Calculated properties

amorphous indium gallium zinc oxide with an atomic ratio of In:Ga:Zn = 2:1:1, Ga atom (bonded to 4 O; 3.70 Å from the defect) at an O vacancy with one H 2.6 Å away (charge -1; as H on metal; the missing O was bonded to 3 In; the metals nearest to the vacant site are In at 1.7 Å, In at 1.8 Å, In at 2.3 Å, In at 3.1 Å and Ga at 3.4 Å) by LAK on r2SCAN geometries (remark: such values missed their lab check; a learned potential made the glass; it may ionize in a larger cell; metals trap two of the electrons, and in HSE06 such forms are almost never as stable as charge +1) → ⁷¹Ga QCC (C_Q) 21.7 MHz
bulk CrF3 in R-3c, etch reaction CrF3(s) + 2 HCl(g) → CrFCl2(g) + 2 HF(g) by r2SCAN+rVV10 → overall reaction energy per removed atom 3.52 eV
ordered Hf0.5Zr0.5O2 in #4, interstitial Pt, ordered alloy by G0W0 from r2SCAN + r2SCAN relaxation energies (remark: a lower state may be missing; spin-orbit coupling matters here, and is left out; less sure for a partly filled d or f shell; an unsure finite-size correction; the host's gap may be too narrow; not converged with the cell's size; not checked against measurements) → (+4/+2) charge transition level above the VBM 1.55 eV
monoclinic HfO2 in #14, Ti dopant on a Hf site neighboring a C dopant on an O site, charge -1, spin 1/2, on the O site with 4 Hf at a mean 2.20 Å, about C1 symmetry, nucleus: O with 3 Hf at 2.09 to 2.22 Å and 1 Ti at 2.36 Å, 2.64 Å from the atom with the most spin by DD-PBE0 on HSE06 geometries (remark: this charge is never the stable one) → isotropic part of the ¹⁷O hyperfine tensor -14.7 MHz, ¹⁷O anisotropic HFCC A_aniso (A∥ = A_iso + 2A_aniso) -3.97 MHz, ¹⁷O CQ -1.09 MHz, net spin within the atom's Voronoi cell 0.026 electrons
water-induced Si–Cl bond scission in the Si(SiH3)3–Cl cluster model of post-halogen-etch Si in aqueous media, no extra explicit waters, [etchant] = 1 mol/L, direct path with no adduct formed by r2SCAN-D4/SMD//B3LYP-D4 (remark: this method missed its lab check) → free energy of the pre-reaction complex with respect to the isolated reactants at 25 °C 16.3 kJ mol⁻¹, transition-state free energy relative to infinitely separated reactants at 25 °C (Si–O bond forms as Si–Cl bond breaks, with H transfer) 103.2 kJ mol⁻¹, product-complex free energy at 25 °C, referenced to the free reactants 29.1 kJ mol⁻¹
orthorhombic Sb2Se3 in Pnma, interstitial O by DFT-HSE06 (remark: a lower state may be missing; this method missed its lab check) → (+2/0) charge transition level above the VBM 0.38 eV, (+2/0) charge transition level below the CBM 1.06 eV, (0/-2) charge transition level above the VBM 0.62 eV, (0/-2) charge transition level below the CBM 0.82 eV
an O vacancy near the interface of amorphous Y2O3 on amorphous SiO2, 1.7 Å into the amorphous Y2O3 from interface 1, at a site bonded to 4 Y by DFT-r2SCAN (remark: one site in one model; the glass itself may hold the carrier; not converged with the cell's size; a lower structure may be missing; the same calculation in HSE06 missed its lab check) → E(+2/0) − EV, with EV of amorphous Y2O3 3.42 eV
reaction HCl* → Cl* + H* on Ru/Si-terminated CsCl-type RuSi(110) precovered with 8.2 Cl per nm², 0.97 nm² of surface per periodic cell by RPBE//rev-vdW-DF2 (remark: the layer has a lower arrangement that the search missed; the surface itself rearranges; the layer rearranges into a higher form than its reference, and a lower one may exist; the search may have missed a lower arrangement of the layer) → energy of the activated complex relative to the reactant in the gas phase 1.17 eV
polar orthorhombic (Pca21) Hf0.5Zr0.5O2 with Ce on 12.5% of the cation sites, ε = -2% (biaxial), (111) film, Hf14Zr14Ce4O64 SQS supercell, uniform P reversal, oxygen moving across the cation planes via a Pbcm structure by r2SCAN+rVV10 → mean anion displacement between the two polarization states, relative to the cations 0.717 Å, effective charge per anion over the polarization reversal path -2.04 e
F-43m CdTe containing 2.3×10²⁰ cm⁻³ of Cl_Te defects (1.56% of Te sites), periodically repeated neutral impurity, at the pure host's r2SCAN+rVV10 lattice constants, SOC not included by LAK on r2SCAN geometries (remark: not checked against measurements) → Fermi energy EF above the conduction-band minimum (CBM) 0.680 eV
Si(100)-(2×1), with one H on each dimer atom, etch step (*Si)2(*SiH)SiH + OH(g) → (*Si)2(*SiH)Si• + H2O(g) (OH• taking H), 1.18 nm² cell by r2SCAN+rVV10 → change in perpendicular dipole moment per cell from the starting surface to the end of the step (positive towards the vacuum, any evolved gas removed) -0.01 e Å
one Pb atom on free-standing monolayer 1H-MoTe2 with two Te vacancies, one in each face and as close as they can be by r2SCAN+rVV10 (remark: this method missed its lab check) → depth of the deepest binding site below the free-atom energy (positive if bound) 3.08 eV, ETS − E_free atom for penetration through the sheet -1.97 eV, most favorable site energy measured from bulk lead 0.02 eV, ETS for penetration vs. bulk Pb 1.13 eV, ΔE_min (ref. adatom on pristine sheet) -1.95 eV, energy change from an adatom on the pristine sheet to the transition state for crossing the sheet -0.84 eV
MgCp2 adsorbed on bare Cu(100), coverage 0.99 per nm², intact by r2SCAN+rVV10 (remark: at best metastable, as a reacted form is lower in r2SCAN+rVV10) → net Bader charge of the adsorbate 0.04 e, adsorbate-induced work function change -1.14 eV
Ru on Ta's site in amorphous Ru50Ta50, mean over sites by DFT-r2SCAN (remark: not checked against measurements; a learned potential made the glass; only 1 site gave a value; sites were chosen for an easy hop of the host's atom) → migration barrier into a neighboring Ta vacancy 1.44 eV
HI on Mo(110) with 12.5 preadsorbed CO per nm², 1.12 nm² of surface per periodic cell by r2SCAN+rVV10//rev-vdW-DF2 (remark: the same calculation in rev-vdW-DF2 missed its lab check on clean surfaces) → energy of adsorption (negative = exothermic) -0.15 eV
NH3* + F* → NH2* + HF* on HfN(100) (Hf/N termination) by harmonic transition-state theory on optB88-vdW//rev-vdW-DF2 (remark: the same calculation in rev-vdW-DF2 missed its lab check on barriers; freeing the products takes more than this barrier; the path's real top is probably higher; only an estimate, as no saddle converged; a reactant or product has no intact minimum) → log10 of the forward rate constant in site⁻¹ s⁻¹ at 200 °C and unit coverages -5.0, log10 of the forward rate constant in site⁻¹ s⁻¹ at 300 °C and unit coverages -1.9, log10 of the forward rate constant in site⁻¹ s⁻¹ at 400 °C and unit coverages 0.2
amorphous indium gallium zinc oxide with an atomic ratio of In:Ga:Zn = 2:1:2, Zn atom (bonded to 4 O at 1.93 to 2.29 Å), pristine, quenched model 7 by r2SCAN with semicore states (remark: such values missed their lab check; a learned potential made the glass) → ⁶⁷Zn quadrupole coupling constant (C_Q) 36.4 MHz
InP, interstitial H, charge 0, spin 1/2, about C3v symmetry, nucleus: In with 4 P at 2.54 to 2.57 Å and 1 H at 2.77 Å, 4.22 Å from the atom with the most spin, mean of 3 alike by DD-PBE0 on HSE06 geometries (remark: this charge is never the stable one; the isotropic part lacks core polarization) → ¹¹⁵In isotropic hyperfine constant 199 MHz, anisotropic ¹¹⁵In hyperfine interaction constant b (A∥ = a + 2b) 5.24 MHz
decomposition of Ta(CH3)3Cl2* to Ta(CH2)(CH3)2Cl2* + H* over silicon-terminated TaSi2(10-12) with preadsorbed tantalum (17.7 atoms/nm²), 1.53 nm² of surface per periodic cell by RPBE//rev-vdW-DF2 (remark: the surface itself rearranges; it may split as it lands; the layer has a lower arrangement that the search missed) → forward barrier Ea,fwd, referenced to the adsorbed reactant 0.40 eV
AlN, interstitial H neighboring a Zr dopant on an Al site, charge -1, Cs symmetry, local vibrational mode: the 2nd highest of 3 by DFT-r2SCAN → Δω_harm (H→D at the defect) -429.1 cm⁻¹, harmonic frequency ratio r = ω(H)/ω(D) for deuterium substitution of the defect's hydrogen 1.390
cubic Dy2O3, K dopant on a Dy site, substitutional site 8a, coordination number 6 with O ligands, mean bond length at the site 2.28 Å by DD-RSH-CAM → shortest K–O bond length, q = 0 2.49 Å, off-centre displacement of the K atom at charge 0 0.11 Å, shortest K–O bond length, q = -1 2.51 Å, off-centre displacement of the K atom at charge -1 0.04 Å, shortest K–O bond length, q = -2 2.55 Å, off-centre displacement of the K atom at charge -2 0.00 Å
ZnO (P63mc) with Y on 1.39% of the Zn sites (5.9×10²⁰ cm⁻³), periodic array of neutral dopants, at the undoped r2SCAN lattice, no spin-orbit coupling by LAK on r2SCAN geometries (remark: not checked against measurements) → Fermi level referenced to the CBM in the charged, jellium-compensated undoped cell with as many conduction electrons 0.836 eV
gaseous Ti(CF3)Cl3, name: trichloro(trifluoromethyl)titanium by binary-encounter-Bethe (BEB) theory on G0W0 levels//ωB97X-D3(BJ) (remark: not checked against measurements) → total electron impact ionisation cross-section at 12 eV 0.0189 Å², total electron impact ionisation cross-section at 15 eV 1.37 Å², total electron impact ionisation cross-section at 20 eV 5.10 Å², total electron impact ionisation cross-section at 30 eV 10.8 Å², total electron impact ionisation cross-section at 50 eV 16.0 Å², total electron impact ionisation cross-section at 70 eV 17.5 Å²
amorphous indium gallium oxide with an atomic In:Ga ratio of 3:1, O atom (bonded to 4 In; 2.76 Å from the defect) at an O vacancy (charge +2; the missing O was bonded to 2 In and 2 Ga; nearest metals Ga at 2.0 Å, Ga at 2.1 Å, In at 2.6 Å, In at 2.7 Å and In at 3.6 Å) by LAK on r2SCAN geometries (remark: such values missed their lab check; a learned potential made the glass) → nuclear quadrupole coupling constant C_Q of ¹⁷O 1.86 MHz